DFT results

a-SiO2 (4.1 OH/nm²), reaction O-H* + Ru(tmm)(CO)3 → O-Ru(CO)3(tmm·H)* (Ru(tmm)(CO)3 = tricarbonyl(trimethylenemethane)ruthenium) at a full inhibitor layer of (tert-butyl)(dimethylamino)dimethylsilane (bound by SiMe2(tBu)(NMe2) + H* → SiC6H15* + C2H7N; 2.1 per nm²), 1.45 nm² cell / r2SCAN+rVV10 (remark: not checked against measurements; from a constrained structure, not a true saddle; one patch of a glass that a learned potential made; the slab has a lower form) / saddle-point energy relative to the isolated reactants 1.10 eV / activation barrier relative to the adsorbed state 1.76 eV / ΔE‡ shift of the TS level by the inhibitor (inhibited − uninhibited, best site on each) 0.94 eV
bare Ru(0001), reaction Ru(EtCp)(NC4H4) → Ru(EtCp)* + NC4H4* (Ru(EtCp)(NC4H4) = (ethylcyclopentadienyl)(pyrrolyl)ruthenium) at a full inhibitor layer of (dimethylamino)trimethylsilane (bound by SiMe3(NMe2) → SiC5H14N* + ½ H2; 1.9 per nm²), 1.57 nm² cell / optB88-vdW//r2SCAN+rVV10 (remark: not checked against measurements; the inhibitors move aside, over an unknown barrier) / reaction energy from the separated reactants to the adsorbed products -0.74 eV
amorphous form of InGaZnO4, In atom (bonded to 6 O; 3.87 Å from the defect) at interstitial H (charge -1; as H on metal; nearest metals Zn at 1.6 Å, In at 2.1 Å, Zn at 2.8 Å, In at 3.0 Å and Ga at 3.3 Å) / r²SCAN (remark: not checked against measurements; a learned potential made the glass; usually not the lowest form at this charge; without the cell's charged background, about 0.2 eV higher per unit of positive charge; with the core hole its sign may differ) / ΔEB(In 1s, initial state) with respect to the pristine-film In average -0.48 eV / In 1s binding energy shift in the initial-state approximation, relative to the same atom without the defect -0.15 eV
(001) face of silicon (2×1 structure, rest of the surface covered with H), gain peak (mostly the symmetric Si-H stretch of SiH3 bonded to Ge) in the infrared difference spectrum (after less before, reacting groups only, field normal to the surface, 20 cm-1 line width) of the step SiH3CH3(g) → SiH3* + CH3* (at the two atoms of one dimer (bare Ge and bare Ge)), 2.4 nm² cell / r2SCAN+rVV10 (remark: the product may have lower forms) / harm. freq. 2199 cm-1
initially bare monoclinic HfO2(-111), after adsorbing 1.5 HCl per nm², 1.31 nm² cell / HSE06//r2SCAN+rVV10 / change in vacuum level on surface modification, aligned to the potential in the slab interior 0.08 eV
Cu in Fm-3m, Rh-C pair (Rh on Cu's site and interstitial C), 108-site supercell, 4.07 Å apart, sharing 1 host neighbour, C beside 6 Cu / PBEsol on rescaled r2SCAN geometries (remark: not checked against measurements; may not be converged with the k-mesh) / binding energy (positive for attraction) 0.003 eV
barium disilicide (BaSi2) in P6/mmm, r2SCAN structure / HSE (remark: the lattice has imaginary phonons at 295 K in one or more functionals) / ρλ along the a axis at constant λ 9.72 ×10⁻¹⁶ Ω m² / resistivity–mean free path product for transport along c, constant-λ approximation 33.6 ×10⁻¹⁶ Ω m² / ρλ (constant λ, from direction-averaged σ) 12.7 ×10⁻¹⁶ Ω m²
the reaction CHNH2* → CHNH* + H* on Si-terminated C54-TiSi2(111) / harmonic transition-state theory on rev-vdW-DF2 (remark: this method missed its lab check on barriers) / 200 °C forward rate constant, log10(k/s⁻¹) 3.6 / 300 °C forward rate constant, log10(k/s⁻¹) 5.2 / 400 °C forward rate constant, log10(k/s⁻¹) 6.3 / log10 kb (s⁻¹ per site, unit coverages) at 300 °C 0.5
CH2CCCHCHC on Ni/Si-terminated NiSi(111) / optB88-vdW//rev-vdW-DF2 (remark: the same calculation in rev-vdW-DF2 missed its lab check) / formation energy w.r.t. CH4(g) + H2(g) 7.08 eV
amorphous HfO2 sandwiched between Ti3AlC(001) electrodes, O atom (bonded to 3 Hf at 1.97 to 2.08 Å; 4.1 Å into the amorphous HfO2 from the electrode's outer plane) in a stack / LAK ΔSCF on r2SCAN geometries (remark: atoms' shifts narrowly missed their lab check; one small model of the interface; the stack's own moments are left out; the shift's zero is unsure by a few tenths of an eV) / O 1s CLS vs. mean BE in a-HfO2 at 3–5.5 Å from the metal -0.26 eV
a-Al2O3 (7.2 OH/nm²), reaction [C6H5N]H* + Mo(NtBu)2(NMe2)2 → [C6H5N]Mo(NtBu)2(NMe2)* + HNMe2 (Mo(NtBu)2(NMe2)2 = bis(tert-butylimido)bis(dimethylamido)molybdenum) at a full inhibitor layer of aniline (bound by aniline + OH* → C6H6N* + H2O; 4.5 per nm²), less one molecule per cell,, 1.11 nm² cell, gas at 10 Pa / transition-state theory on rev-vdW-DF2//r2SCAN+rVV10 (remark: not checked against measurements; crowded by its periodic images; one patch of a glass that a learned potential made; the slab has a lower form; with estimated vibrations) / log₁₀ of the net reaction rate per surface site (s⁻¹) at 150 °C, side reactions ignored -31.9 / log₁₀ of the net reaction rate per surface site (s⁻¹) at 250 °C, side reactions ignored -26.9 / log₁₀ of the net reaction rate per surface site (s⁻¹) at 350 °C, side reactions ignored -23.5
bare Mo(110), HfCl4 adsorbed on a full inhibitor layer of 3-hexyne (bound by hexyne → C6H9* + ½ H2; 3.3 per nm²), 1.54 nm² cell / rev-vdW-DF2//r2SCAN+rVV10 (remark: not checked against measurements) / molecular E_ads, negative for exothermic adsorption -0.43 eV
amorphous form of In2O3, O atom (bonded to 4 In; 3.02 Å from the defect) at an O vacancy holding one H (charge +1; as H on metal; the missing O was bonded to 3 In; nearest metals In at 1.9 Å, In at 2.0 Å, In at 2.9 Å, In at 3.6 Å and In at 3.7 Å) / LAK on r2SCAN geometries (remark: such values missed their lab check; a learned potential made the glass) / NQCC C_Q for ¹⁷O 2.71 MHz